[r2SCAN+rVV10] rhombohedral Pd-Ni compound Pd5Ni (10-10) surface (space group R32, #155), 8.1 Å thick: magnetic moment per atom = 0.48 μB/atom
[PBEsol] orthorhombic tantalum tungsten germanide Ta2WGe6 (001) surface (space group C222, #21), 20.1 Å thick: vacuum work function = 4.31 eV
[PBEsol] hexagonal vanadium monosulfide (VS) (space group P-6m2, #187), (11-20) surface, 10.9 Å thick: specific surface energy = 1.62 J/m²
[HSE06] tetragonal V-Mo-Rh compound V4MoRh5 (space group P4/mmm, #123), substitutional niobium impurity at the vanadium site (Nb_V) (site 2 of 2), 12.5% Nb-doped: DOS within ~0.4 eV of EF = 0.741 states/eV per atom
[HSE12s+SOC] Ca-Y-Ga compound Ca2YGa6, slab model of the (10-10) surface, film thickness ca. 13 Å, Miller–Bravais indices {11-20} in the underlying hexagonal lattice: DOS within ~0.2 eV of EF = 0.422 states/eV per atom
[BEEF-vdW] BaMgAu, (101) film, about 12 Å thick (on the ordered crystal's own axes), with Si for the outermost Au: vacuum work function = 3.65 eV
[MS-PBEl] monoclinic Sr-Mg-Zn compound SrMg8Zn4 (space group C2/m, #12), neutral magnesium vacancy (V_Mg) (12-fold site), 26-atom host supercell: DOS within ~0.4 eV of EF = 0.402 states/eV per atom
[r2SCAN] Ag3Cu (space group P-6m2), (11-20) surface, 7.0 Å film (remark: doubtful: the cells may differ in a second way, such as a distortion that only some of them made, so their differences needn't come from the stated change): DOS within ~0.2 eV of EF = 0.300 states/eV per atom
[r2SCAN] trigonal Al3P2Sb (space group P3m1, #156), substitutional sulfur impurity at the phosphorus site (S_P) (site 1 of 2), 1 of 18 replaced: a-axis length = 4.032 Å, c = 9.900 Å, average distance from the impurity site to the 4 nearest atoms = 2.497 Å, atomic volume change ΔΩ/Ω0 = -0.233 %
[PBEsol] hexagonal titanium phosphide Ti5P3 (space group P63/mcm, #193), neutral phosphorus interstitial (P_i), 32-atom host supercell: DOS within ~0.4 eV of EF = 0.704 states/eV per atom
[r2SCAN] monoclinic Au-Sn compound AuSn2 (space group C2/c, #15), substitutional bismuth impurity at the tin site (Bi_Sn), 1 of 16 replaced: DOS within ~0.4 eV of EF = 0.420 states/eV per atom
[PBEsol] hexagonal Ce-Pd-Al compound CePd2Al3 (space group P6/mmm, #191), substitutional silicon impurity at the aluminum site (Si_Al), 16.7% Si-doped: largest on-site spin moment = 0.341 μ_B, spin polarization near the Fermi level = 30.81 %
[r2SCAN+D3(BJ)] tetragonal hafnium telluride Hf3Te2 (space group I4/mmm, #139), substitutional tin impurity at the hafnium site (Sn_Hf) (10-fold site), 1 of 15 replaced: DOS within ~0.4 eV of EF = 0.472 states/eV per atom
[PBEsol] HfCoNiIn (space group F-43m): softest optical mode frequency at q = 0 (negative if unstable) = 145.2 cm-1
[evGW0@r2SCAN] orthorhombic NbBr2I2 (space group Immm, #71): calculated width of the largest electronic gap close to EF = 1.881 eV, calculated HOMO-LUMO energy gap ΔEHL = 1.881 eV
[HSE06] monoclinic Pd-Sn compound Pd5Sn (010) surface (space group C2/m, #12), 8.0 Å thick: vacuum work function = 4.83 eV
[MACE-MPA-0 (machine-learned potential)] tetragonal Ru-Ni-Al compound Ru4NiAl5 (space group P4/mmm, #123): softest optical mode frequency at q = 0 (negative if unstable) = 77.06 cm-1
[r2SCAN] tetragonal Mg-Fe-Rh compound MgFe4Rh5 (110) surface (space group P4/mmm, #123), 8.4 Å thick: vacuum work function = 4.66 eV
[HSE06] Sr-Al compound SrAl, slab model of the (11-20) surface, approximately 9 Å thick, with Ga on the outermost Al sites: DOS within ~0.2 eV of EF = 0.737 states/eV per atom
[HLE17] Ga3Al2As2Sb3 (space group I-4m2), (100) surface, 8.4 Å film (remark: doubtful: the cells may differ in a second way, such as a distortion that only some of them made, so their differences needn't come from the stated change): calculated band-gap energy = 1.05 eV
[PBEsol] tetragonal sodium cadmium tin sulfide Na2CdSnS4 (100) surface (space group I-4, #82), 6.4 Å thick: calculated band-gap energy = 2.11 eV
[r2SCAN] tetragonal gallium aluminum antimonide GaAl3Sb4 (space group I-42m, #121), substitutional tellurium impurity at the antimony site (Te_Sb), 1 of 20 replaced: a-axis length = 6.184 Å, c = 12.36 Å, average distance from the impurity site to the 4 nearest atoms = 2.768 Å, atomic volume change ΔΩ/Ω0 = 0.783 %
[HSE06] orthorhombic In2AlN2As (space group Imm2, #44): DOS within ~0.2 eV of EF = 0.017 states/eV per atom
[PET-OMAD-S+D3(BJ) (machine-learned potential)] InGaBP3 (space group Cm), (010) surface, 3.7 Å film: specific surface energy = 0.95 J/m²
[PBEsol+DMFT] rhombohedral titanium chromium copper telluride Ti3CrCuTe8 (space group R3m, #160): calculated band-gap energy = 0.00 eV
[PBEsol] TaNbGe (space group Pnma), (001) surface, 16.9 Å film: specific surface energy = 2.41 J/m²
[mBEEF] ZrSeTe (space group P63mc) (remark: doubtful: it includes the strain energy of another functional's geometry): ΔHf = -1.21 eV atom⁻¹
[HSE06] Nb-Ru-Al compound Nb2RuAl3, slab model of the (10-10) surface, roughly 13 angstroms thick, using the ordered phase's crystallographic axes, outermost aluminum atoms replaced by titanium: calculated band-gap energy = 0.00 eV
[AM05] orthorhombic magnesium cadmium zinc telluride MgCd2Zn3Te6 (space group Pmm2, #25), neutral zinc vacancy (V_Zn) (site 2 of 3), 24-site supercell, all Δμ = 0 relative to the elemental phases (remark: doubtful: it includes the strain energy of another functional's geometry): E_form = 2.39 eV
[WC] Y5Hf3N8 (space group R-3m), neutral Y vacancy (site 1 of 3), 32-atom cell, from the pure elements (remark: doubtful: it includes the strain energy of another functional's geometry): E_form = 5.47 eV
[r2SCAN] tetragonal La-Ag-In compound La5Ag2In (space group I4/mcm, #140): a-axis length = 8.586 Å, c = 13.62 Å
[r2SCAN] Ti3Cu4Si2 (space group P-62m), neutral Ti vacancy, 27-atom cell: DOS within ~0.4 eV of EF = 0.530 states/eV per atom